DFT results

Task: estimate the DFT (r2SCAN) result for Ta4Nb (space group I4/mmm).
Answer: DOS near EF (about ±0.2 eV) 1.316 states/eV per atom, free-carrier plasma energy averaged over all directions 8.344 eV, bare in-plane plasma frequency ωp,ab 8.597 eV, Drude plasma energy ħω_p along the c axis 7.812 eV, direction-averaged resistivity scaling figure of merit (ρ0λ) 4.535 10⁻¹⁶ Ω m² and resistivity–mean free path product in the basal plane 4.274 10⁻¹⁶ Ω m²

Task: estimate the DFT (PBEsol) result for BiFeLa3 (space group R3m) (+1% biaxial strain in the (0001) plane).
Answer: DOS near EF (about ±0.2 eV) 0.872 states/eV per atom, strain energy 2.014 meV/atom and average in-plane stress (σxx + σyy)/2 (tensile > 0) 1.113 GPa

Task: estimate the TM result for GaAuYMg (space group F-43m) (+1% uniaxial strain along [110]) (remark: doubtful).
Answer: DOS near EF (about ±0.2 eV) 0.335 states/eV per atom and mean magnitude of the group velocity on the Fermi surface 8.193 10⁵ m/s

Q: What does HSE06+D3(BJ) give for HfSnS2Te2 (space group P3m1) (+3% uniaxial strain along [11-20], other dimensions held)?
A: The DOS near EF (about ±0.2 eV) is 0.084 states/eV per atom, the strain energy is 6.204 meV/atom and the σ_uniaxial (tensile > 0) is 2.745 GPa.

Task: estimate the PBEsol+SOC result for CuAgHf (space group I4mm).
Answer: DOS near EF (about ±0.2 eV) 0.576 states/eV per atom

Q: What does MS2 give for Heusler Co2TiSi?
A: The DOS near EF (about ±0.2 eV) is 0.222 states/eV per atom, the mean magnitude of the group velocity on the Fermi surface is 4.205 10⁵ m/s, the degree of spin polarisation around EF is 100 % and the highest spin magnetic moment among all atomic sites is 1.104 Bohr magnetons.

Q: What does DFT (LDA) give for Ru2SrBGe2 (space group P4/mmm)?
A: The DOS near EF (about ±0.2 eV) is 0.367 states/eV per atom.

Q: What does MS2 give for AlWTa2 (space group Fm-3m)?
A: The DOS near EF (about ±0.2 eV) is 1.113 states/eV per atom and the mean magnitude of the group velocity on the Fermi surface is 2.724 10⁵ m/s.

Q: What does LDA+SOC give for Al2ZnCuBa2 (space group P-6m2)?
A: The DOS near EF (about ±0.2 eV) is 0.977 states/eV per atom.

Task: estimate the DFT (LDA) result for InZnRh2 (space group P4/mmm) (on the lattice of Rh2ZnAl).
Answer: DOS near EF (about ±0.2 eV) 0.271 states/eV per atom and mean magnitude of the group velocity on the Fermi surface 6.915 10⁵ m/s

Q: What does v2-sregTM give for Sn2V6O (space group P-3m1)?
A: The DOS near EF (about ±0.2 eV) is 0.628 states/eV per atom.

Task: estimate the HSE12+SOC result for PtSi2 (space group Fm-3m).
Answer: DOS near EF (about ±0.2 eV) 0.153 states/eV per atom and mean magnitude of the group velocity on the Fermi surface 8.271 10⁵ m/s